Simulation summary

Calculations on a Hf-on-Y substitution in Y₂CuSe in R3̄m (1 out of 14) with r2SCAN yield a DOS within ~0.4 eV of E_F of 0.656 states/eV per atom.